amorphous 1:3:2 indium-gallium-zinc oxide, Zn atom (neighbours O at 1.91, 1.93, 1.99 and 2.00 Å; nearest metal Zn at 2.74 Å; 4.83 Å from the defect) at an O vacancy (charge +1; the missing O was bonded to 2 Ga and 1 Zn; nearest metals Ga at 1.6 Å, Ga at 1.9 Å, Zn at 2.1 Å, Zn at 3.8 Å and Ga at 3.8 Å) by HSE06 on r²SCAN geometries (remark: not checked against measurements; a learned potential made the glass; the isotropic part lacks core polarization; this form is never the stable one in HSE06) => isotropic ⁶⁷Zn hyperfine coupling 11.6 MHz, principal ⁶⁷Zn hyperfine value (smallest in size) 11.0 MHz, principal ⁶⁷Zn hyperfine value (middle in size) 11.3 MHz, principal ⁶⁷Zn hyperfine value (largest in size) 12.7 MHz
the Cu vacancy on Al-terminated C2/m CuAl(11-1), top atoms shifted to the lowest form found in the cut's own cell, cell with β = 125° by r²SCAN (remark: not checked against measurements; a lower path may exist; another, rearranged cut of this plane is lower; this form of the face wouldn't be stable in equilibrium) => Vineyard attempt frequency (across [1-10]) 46 THz, magnitude of the saddle's imaginary frequency (across [1-10]) 1.5 THz
gaseous CoEt(CO)3, name: tricarbonyl(ethyl)cobalt by PBE0-D3(BJ)//ωB97X-D3(BJ) (remark: not checked against measurements) => anion vertical detachment energy (the anion is rearranged) 2.45 eV
hydroxylated bixbyite In2O3(111), with 3.4 bridging OH per nm², band of the O-H stretch of OH bonded to three In (one mode per cell) at the reacting site before the step O-H* + MoO2Cl2 → O-MoO2Cl* + HCl, 1.8 nm² cell by rev-vdW-DF2 (remark: not checked against measurements) => infrared intensity (per cell, field normal to the surface) 15 km/mol
chlorine-covered silicon (110) surface, reaction SiH4(g) + Cl* → H* + SiH3Cl(g) (exchange with a surface group; the two bonds swap partners) at a surface Si atom, 1.25 nm² surface cell by transition-state theory on ωB97M-V//r²SCAN+rVV10 (remark: not checked against measurements; includes the strain of a crowded layer) => log10 of the rate of crossing the barrier in s⁻¹ (from the gas at 1 Torr, per free site, 400 °C) -14.6, log10 of the rate of crossing the barrier in s⁻¹ (from the gas at 1 Torr, per free site, 600 °C) -10.7, log10 of the rate of crossing the barrier in s⁻¹ (from the gas at 1 Torr, per free site, 800 °C) -8.2, log10 of the rate of crossing the barrier in s⁻¹ (from the gas at 1 Torr, per free site, 1000 °C) -6.4
polar Pca2₁ HfO2 containing Sr on 3.12% of cation sites together with compensating O-site vacancies on 1.56% of O sites, epitaxially strained to the (001) plane of the polar phase at -2% biaxial strain, in its own lowest-energy orientation, single Hf31SrO63 SQS by r²SCAN+rVV10 => mean Bader charge of Sr 1.59 e, mean Bader charge of Hf 2.72 e, mean Bader charge of O -1.37 e
platinum silicide (PtSi) (Pnma, no. 62), (101) surface, outer planes as cut: Si/Si/Pt/Pt at depths of 0.0/0.7/0.8/0.9 Å, axes: 5.7 × 3.6 × 6.0 Å by rev-vdW-DF2 (remark: not checked against measurements) => work function 5.18 eV [experiment: PtSi (Pnma): work function = 4.97 eV]
neutral Ge atom interacting with a neutral I atom in vacuum, lowest state found, referenced to the free atoms by scalar-relativistic Hartree-Fock (remark: not checked against measurements) => interaction energy (0.7 Å apart) 827.8 eV, interaction energy (0.8 Å apart) 506.1 eV, interaction energy (0.9 Å apart) 310.9 eV, interaction energy (1 Å apart) 195.8 eV, interaction energy (1.1 Å apart) 127.3 eV, interaction energy (1.2 Å apart) 85.01 eV
melt-quenched amorphous InGaZnO4 (quench rate 3 K/ps), In atom (bonded to 5 O; 2.62 Å from the defect) at an O vacancy (charge +2; the missing O was bonded to 3 In and 1 Zn; nearest metals In at 2.2 Å, In at 2.3 Å, In at 2.6 Å, Zn at 2.7 Å and Ga at 3.1 Å) by r²SCAN (remark: not checked against measurements; a learned potential made the glass; without the cell's charged background, about 0.2 eV higher per unit of positive charge; with the core hole its sign may differ) => initial-state In 1s binding-energy shift (relative to its element's mean in the defect-free film) 0.42 eV, initial-state In 1s binding-energy shift (relative to the same atom without the defect) 0.45 eV
substitutional P on the S site in freestanding GaS monolayer by r²SCAN+rVV10 => most stable charge with Fermi level in mid gap -1 e
one excess Cu atom in hydrogenated a-SiCN at 39 at.% H, net charge +1, mean of per-cell minimum-energy sites by r²SCAN (remark: this method missed its lab check; the glass is a bond-switching model) => distance from Cu to its nearest atom 1.67 Å
bare TiN(100) slab, reaction Ru(tmm)(CO)3 → Ru(tmm)(CO)2* + CO* (Ru(tmm)(CO)3 = tricarbonyl(trimethylenemethane)ruthenium) at a full inhibitor layer of pivalic acid (bound by tBuCOOH → C5H9O2* + ½ H2; 3.9 per nm²), 1.78 nm² supercell by optB88-vdW//r²SCAN+rVV10 (remark: not checked against measurements; from a constrained structure, not a true saddle; the reference layer relaxed to a lower form) => transition-state energy (relative to the separated reactants) 5.42 eV, shift of the transition-state energy by the inhibitor (inhibited less uninhibited surface, each at its best site) 5.99 eV
Li and Si co-doped wurtzite AlN (2.08% and 4.17% of cation sites, respectively), fully relaxed, single Al45Si2LiN48 SQS, single domain by r²SCAN+rVV10 (remark: this method missed its lab check) => piezoelectric constant d33 5.3 pm/V, piezoelectric constant d31 -2.1 pm/V, piezoelectric constant d15 -2.6 pm/V, piezoelectric constant d33,f of a clamped film (along c) 4.06 pm/V
aqueous cleavage of the Sn-O bond of Sn(OH)3-OZn(OH)(H2O)2 (a cluster model of an oxide of In, Ga, Zn or Sn, such as IGZO or ITO) by HF2⁻, 1 M etchant, 3 more waters treated explicitly, bond from the metal to the incoming group forms first by r²SCAN-D4/SMD//B3LYP-D4 (remark: this method missed its lab check; includes the metal's uptake of water; the metal may hold too few waters; forms with a further bridge, which can be much lower, were left out) => Gibbs energy of the reactant complex relative to the separated reactants (25 °C) -89.8 kJ/mol, Gibbs energy of the first transition state relative to the separated reactants (Sn-F forms, 25 °C) -78.3 kJ/mol, Gibbs energy of the first intermediate relative to the separated reactants (with the bond whole and a new group other than water on the metal, 25 °C) -129.9 kJ/mol, Gibbs energy of the second intermediate relative to the separated reactants (with the bond whole and a new group other than water on the metal, 25 °C) -92.4 kJ/mol, Gibbs energy of the third transition state relative to the separated reactants (Sn-O breaks, 25 °C) -81.5 kJ/mol, Gibbs energy of the product complex relative to the separated reactants (25 °C) -129.3 kJ/mol
rhodium silicide (RhSi) (Pnma, no. 62), random substitution of rhodium by silicon, Rh-site fraction 12%, overall site fraction 6.0/100 by r²SCAN on PBEsol geometries (remark: a cell changed shape, which a film might not allow) => rough share of the projected density of states at the Fermi level (on Si) 20 %, rough share of the projected density of states at the Fermi level (on Rh) 80 %
CH3CH2CH2CH adsorbed on the Rh(111) surface by rev-vdW-DF2 (remark: this method missed its lab check; some starts fell apart, so it may be short-lived) => formation energy (against CH4(g) and H2(g)) 2.19 eV